Computed values

Q: What does optB88-vdW//r2SCAN+rVV10 give for the reaction C3H3N2* + H* → imidazole at a full inhibitor layer of imidazole (bound by imidazole + OH* → C3H3N2* + H2O; 3.3 per nm²) on a-HfO2 with an OH site density of 6.7 sites/nm² (1.19 nm² cell) (remark: r2SCAN+rVV10 missed its lab check on layers' densities and losses; one patch of a glass that a learned potential made; other bonds change too)?
A: The ΔE_rxn to the adsorbed products is -0.27 eV, the reaction energy with products at infinite separation is 1.77 eV and the energy required to desorb the gaseous product is 2.04 eV.